DFT results

Formula	Space group	System	Functional	Remark	Result	measured
trigonal NbS₆Sn₂	No. 164	As-for-S substitution (As_S) (site 3 of 3), 1-in-24 replacement	r2SCAN+D3(BJ)	-	density of states within about 0.4 eV of the Fermi level 0.207 states/eV per atom	-
tetragonal Mn₂NiZn	No. 123	(110)-oriented surface, 4.1 Å thick film	PBEsol	-	mean distance to the nearest neighbour 2.432 Å; distance between the film's outermost nuclei 2.165 Å; shortest distance between two atoms 2.387 Å	-
orthorhombic HfReTa	No. 74	-	PBEsol	-	volume 18.1 Å³ per atom	-
rhombohedral C₅Ti₈	No. 166	neutral C vacancy defect (Vac_C) (site 1 of 3), 26-atom supercell	r²SCAN	-	mean outward shift of the defect site's first shell of neighbours 0.061 Å; largest shift of a host atom 0.070 Å	-
Na2Cu4S3	C2/m	neutral S vacancy (site 3 of 3), 36-atom cell, from the pure elements	LDA	doubtful: it includes the strain energy of another functional's geometry	formation energy 2.88 eV	-
rhombohedral AlInS₃	No. 155	-	HSE06@PBE	-	calculated band gap 2.22 eV	-
C54 TiGe2	Fddd	(010) surface, 10.8 Å film	PBE	-	mean distance to the nearest neighbour 2.625 Å; distance between the film's outermost nuclei 9.884 Å; shortest distance between two atoms 2.578 Å	-
rhombohedral B₂NP	No. 160	-	PBE	doubtful: the gap is so narrow that the bands may be inverted	hole mass (harmonic mean over directions) 0.302 m_e	-
orthorhombic ordered Na₀.₅Li₀.₅CuO	No. 71	-	PBEsol	-	formation energy -1.04 eV per atom	-
rhombohedral ordered InP₀.₅Sb₀.₅	No. 160	-	PBE	-	formation energy -0.12 eV per atom	-
SiC	P63/mmc	(10-10) surface, 9.9 Å film	r²SCAN	-	work function 6.12 eV	SiC (phase not stated): work function 3.5 eV (apparent (Richardson) work function, thermionic emission)
monoclinic CHf₂N	No. 10	H-for-N substitution (H_N) (site 1 of 2), 1-in-6 replacement	SCAN	doubtful: it includes the strain energy of another functional's geometry	substitution energy 3.24 eV	-
monoclinic GeSiTi	No. 15	(001)-oriented surface, 6.5 Å thick film	LDA	doubtful: it includes the strain energy of another functional's geometry	surface energy 2.10 J/m²	-
orthorhombic AlCuTi₂	No. 47	-	EAM (force field)	doubtful: it relaxed to a cell whose proportions differ from the given one's by over 8%	shear modulus (Hill average) 33.41 GPa; Young's modulus (Hill average) 90.33 GPa; Poisson's ratio (Hill average) 0.352; longitudinal speed of sound in a polycrystal 5.510 km/s; transverse speed of sound in a polycrystal 2.634 km/s; elastic Debye temperature 349.6 K	-
Heusler Co₂GeMn	-	-	r²SCAN	doubtful: the average over energy may be far from the value at the Fermi level itself, and can even change the other way	spin polarisation near the Fermi level 62.29 %	-
Ga5AlN6	P31m	-	HSE06@PBE	-	calculated smallest direct gap 3.602 eV	-